DFT results

| crystal | symmetry | functional | calculated energy band gap [eV] |
|---|---|---|---|
| CrMn2GaB4 | Pmmm | PBEsol | 0.00 |